Computed values

[PBEsol] Ga2TeSe, Sb incorporated on the Te sublattice in a sheet, +0.5% in-plane biaxial strain, 25% Sb doping (remark: doubtful): work function Φ = 5.62 eV
[HSE06] rhombohedral GeSb2SeTe3 in R3m, two-dimensional structure, layer count 2 (remark: doubtful: the step to a band edge, which was taken from another method's bands, may not hold here): work function Φ = 4.08 eV
[PBE+D3(BJ)] hcp magnesium, (10-10) slab, 5.5 Å slab: work function Φ = 3.82 eV; vs expt.: Mg (P63/mmc): work function = 3.64 eV (clean surface in vacuum)
[PBEsol] GeBi2Te4, neutral Bi on the Te site (6-fold site) in a sheet, with +1% equibiaxial in-plane strain applied to a 28-atom cell: work function Φ = 5.04 eV
[WC] GeSi2C2Sn in I-4m2, (100) surface, 6.9 Å film: work function Φ = 4.53 eV
[PBE] TaNbN2 in Imm2, (100) surface, 8.9 Å film: work function Φ = 4.25 eV
[PBEsol] cubic cadmium oxide in Fm-3m, (0 0 1) slab, 18.8 Å slab (remark: doubtful): work function Φ = 4.93 eV
[revPBE] HfZrTiSe6, neutral missing Hf atom in a sheet, calculated in a cell of 36 atoms: work function Φ = 5.81 eV